Simulation summary

## zinc-blende GaAs (space group F-43m), Mg on Ga's site next to a vacancy of Ga, charge -2, atom: As with 2 Ga at 2.47 Å, 1 Mg at 2.73 Å and 1 As at 2.82 Å, 1.9 Å from the defect
DFT-r2SCAN results
ground-state Bader charge of As: -0.62 e